Calculated properties

compound	system	functional	remark	Fermi contact term of the ¹¹⁹Sn hyperfine interaction [MHz]	anisotropic ¹¹⁹Sn hyperfine coupling constant b (A∥ = a + 2b) [MHz]
tetragonal rutile tin dioxide	nitrogen–nitrogen defect pair (N_{O}–N_{O}), charge -1, spin 1/2, about Cs symmetry, nucleus: Sn with 6 O at 2.04 to 2.07 Å, 4.7 Å from the atom with the most spin	hybrid DFT (HSE06)	the isotropic part lacks core polarization	22.7	0.60